First-principles data

Calculations on Pd3Nb2S8 (P-3m1) with r²SCAN+D3(BJ) yield an E<sub>f</sub> of -0.7 eV/atom. With DFT (LDA), we obtain for hexagonal SrInAs (P-6m2) a volume of 27 Å³/atom. Calculations on tetragonal Sc<sub>4</sub>TiCd<sub>5</sub> (P4/mmm) ((110) in-plane biaxial strain of -1%) with DFT-PBEsol yield a calculated band gap E<sub>g</sub> of 0.0 eV. Calculations on Zn2MnWO6 (P21/c) with AK13 yield a max. atomic spin moment m<sub>s</sub> of 4.519 μB. With DFT (r2SCAN), we obtain for trigonal ordered Sn<sub>0.3125</sub>Ge<sub>0.625</sub>Si<sub>0.0625</sub> (P3m1) an a of 4.189 Å, a c-axis length of 27.73 Å, a crystallographic density D<sub>x</sub> of 5.312 g/cm^3 and a ⟨d<sub>NN</sub>⟩ of 2.532 Å. Calculations on monoclinic Zr<sub>4</sub>Co<sub>3</sub>NiSi<sub>4</sub> (Pm) with DFT-PBEsol yield a volume of 14 Å³/atom. With DFT (LDA), we obtain for orthorhombic SrSn<sub>2</sub>Te<sub>3</sub> (Immm) a m<sub>e</sub>* of 0.11 m₀. Calculations on MgCd3ZnS3Se2 (P1) (P1 order with 47% unlike pairs) with WC yield a m<sub>e</sub>* of 0.13 m₀. Calculations on Ta2VN3 (P-6) with PET-OMat-S (machine-learned potential) yield an isotropic shear modulus μ (Hill approximation) of 149.0 GPa, a Hill Young's modulus E<sub>H</sub> of 379.9 GPa, a single-crystal elastic constant C11 of 461.6 GPa, a single-crystal elastic constant C12 of 213.1 GPa, a single-crystal elastic constant C13 of 149.0 GPa and a single-crystal elastic constant C33 of 583.5 GPa. Calculations on Fe2Mn (P-3m1) with TM yield an E<sub>f</sub> of 0.1 eV/atom. With DFT (r2SCAN), we obtain for L21 GdAg<sub>2</sub>In (strained +6.75% in shear between [110] and [001]) an average DOS within approximately ±0.2 eV of the Fermi level of 0.346 states/eV per atom, a ⟨v<sub>F</sub>⟩ of 7.016 10⁵ m/s, a DOS spin polarization near E<sub>F</sub> of -17.01 %, a max. atomic spin moment m<sub>s</sub> of 7.138 μB, an elastic strain energy of 12.74 meV per atom and a shear component of the stress tensor of 2.820 GPa. Calculations on tetragonal Pt<sub>8</sub>Sn (I4/mmm) ((110)-plane biaxial strain: +1.6%, cell clamped out of plane) with DFT-PBEsol yield an average DOS within approximately ±0.2 eV of the Fermi level of 1.047 states/eV per atom, an elastic strain energy of 12.66 meV per atom and a direction-averaged in-plane stress σ<sub>ip</sub> (positive for tension) of 7.907 GPa. Calculations on AgInSn (F-43m) with DFT-PBEsol (remark: without LO-TO splitting) yield a top zone-centre optical mode of 129 cm-1. Calculations on tetragonal ordered Zr<sub>0.5</sub>Ti<sub>0.5</sub>PdSi (P-4m2) with N12 yield a bulk modulus K of 157 GPa. With DFT (r2SCAN), we obtain for orthorhombic Pb<sub>3</sub>ZrTiRuO<sub>9</sub> (Amm2) an average DOS within approximately ±0.4 eV of the Fermi level of 0.120 states/eV per atom, a DOS spin polarization near E<sub>F</sub> of -92.09 % and a max. atomic spin moment m<sub>s</sub> of 1.213 μB. Calculations on monoclinic Zr<sub>2</sub>CoRuSi<sub>2</sub> (C2/m) with vdW-DF3-opt1 yield an average DOS within approximately ±0.2 eV of the Fermi level of 0.574 states/eV per atom.